MgZr4Au5 (P4/mmm, #123) by r2SCAN -> V/N 19.3 Å^3/atom
Sc5Pt6Al (Immm, #71) by r2SCAN -> Sc 3d partial density of states at the Fermi level per eV per Sc atom 0.47, Pt 5d partial density of states at the Fermi level per eV per Pt atom 0.25, Al 3p partial density of states at the Fermi level per eV per Al atom 0.38
SrGaBrCl2 (P21/m) by r2SCAN+rVV10 -> electron effective mass 1.10 mₑ
orthorhombic Sc2Mo3O12 by r2SCAN -> b-axis hole mass m_h,b 5.6 mₑ, hole effective mass along c 6.1 mₑ, hole eff. mass (a direction) 14 mₑ
Hf8Al (I4/mmm) by r2SCAN -> wavelength of the reflectance dip 410 nm, R at the reflectance dip 45 %
CmPO4 (P21/c) by r2SCAN -> Cm-site μ_spin magnitude (incl. SO coupling) 6.34 μB
Sc2RuAu (P4/mmm, #123) by r2SCAN -> Sc 3d partial density of states at the Fermi level per eV per Sc atom 0.43, Ru 4d partial density of states at the Fermi level per eV per Ru atom 0.33, Au 5d partial density of states at the Fermi level per eV per Au atom 0.090
K6PaO6 (R-3, #148) by HSE06 -> computed minimum direct energy gap 0.77 eV
Ni5Pt7 (P-1) by r2SCAN -> electronic DOS at the Fermi energy 0.95 per eV per atom
Zr2Pd2Al (P4/mbm, #127) by r2SCAN -> ε_1 at 633 nm 0.97, ε_2 at 633 nm 21
Ca2MgIr3Si4 (P-4m2, #115) by r2SCAN -> ⟨V_Bader⟩(Ca) 12.8 Å^3, ⟨V_Bader⟩(Mg) 5.5 Å^3, ⟨V_Bader⟩(Ir) 27.3 Å^3, ⟨V_Bader⟩(Si) 15.3 Å^3
LaRhSbO6 (P312, #149) by r2SCAN -> computed E_g 0.26 eV